formula & space group & case & functional & remark & electron affinity [eV] \\
\hline
(0001)-oriented CaHfO$_3$ surface & R$\bar{3}$ & 10.1-Å-thick slab & PBEsol & - & 0.77 \\
(0 1 0)-oriented Bi$_5$Sb$_7$ surface & Cm & 6.6-Å-thick slab & BEEF-vdW & - & 4.49 \\
V2Se3 & - & sheet & HSE06 & doubtful: the k-points may have missed a band edge, or a crossing of bands & 5.14 \\
(1 0 1)-oriented PoGa$_2$Se$_4$ surface & I4/m & 9.7-Å-thick slab & TASK & - & 3.90 \\
BSe & R$\bar{3}$m & free-standing 2D crystal, 4 layers thick & HSE06+D3(BJ) & - & 2.63 \\
(11$\bar{2}$0)-oriented GaAl$_3$N$_3$As surface & P3m1 & 4.9-Å-thick slab & HSE03+SOC & - & 3.70 \\
Rb2MgCdF6 & Fm-3m & (110) surface, 6.0 Å film & BLYP+D3(BJ) & - & 3.09 \\
ZrS2 & Fd-3m & (001) surface, 12.9 Å film & PBEsol & - & 5.42 \\
(0 0 1)-oriented CsInBr$_3$ surface & P$\bar{1}$ & 8.7-Å-thick slab & r2SCAN & - & 2.67 \\
Sb2Te3 & P-3m1 & sheet, 2 layers & LDA & - & 4.60 \\
HfSn$_4$S$_9$Se & - & neutral selenium-on-sulfur antisite defect (Se$_{S}$) (site 3 of 9) in a sheet, 30-atom host supercell & r2SCAN & - & 5.58 \\
(11$\bar{2}$0)-oriented AcGaF$_6$ surface & R$\bar{3}$m & 10.7-Å-thick slab & r2SCAN & - & 2.37 \\
(1 1 0)-oriented AgAlO$_2$ surface & I$\bar{4}$2d & 8.7-Å-thick slab & TASK & - & 3.51 \\
Cs2SnBrI3 & Immm & (100) surface, 14.4 Å film & r²SCAN+D3(BJ) & - & 3.10 \\
W2S3Se & Cm & sheet, 1 layer & r²SCAN+rVV10 & doubtful & 4.00 \\
Bi2Se2Te & R3m & sheet, 2 layers & HISS & doubtful & 4.43 \\
SrSeO3 & P21/m & (001) surface, 18.7 Å film & PBEsol+D3(BJ) & - & 1.85 \\
(1 0 0)-oriented SrIn$_2$I$_4$ surface & C2/m & 6.1-Å-thick slab & PBEsol & - & 3.25 \\
(0001)-oriented PuCl$_3$ surface & P6$_3$/m & 10.4-Å-thick slab & LDA+U+SOC & - & 3.96 \\
CsBr3 & R-3m & (11-20) surface, 9.6 Å film & r2SCAN & - & 4.37 \\
(0 1 0)-oriented KAsF$_6$ surface & C2/m & 15.4-Å-thick slab & PBEsol & - & 4.10 \\
(0 1 0)-oriented Ca$_2$MgO$_3$ surface & Immm & 11.6-Å-thick slab & r²SCAN+D3(BJ) & - & 0.89 \\
(1 0 0)-oriented SrTeF$_6$ surface & C2/m & 13.4-Å-thick slab & HSE06 & - & 2.26 \\
(0 1 0)-oriented double perovskite La$_2$MnNiO$_6$ surface & P2$_1$/c & 10.8-Å-thick slab & BEEF-vdW & - & 4.83 \\